Simulation summary

[HSE] Sc2MnTeO8 (space group Cmmm, #65): theoretical widest gap in the density of states around EF = 2.270 eV, theoretical HOMO-LUMO gap = 2.270 eV, maximum local spin moment = 2.773 μB